At the r²SCAN level, OsSbP (space group P21/c) shows a volume of 18.0 Å³ per atom.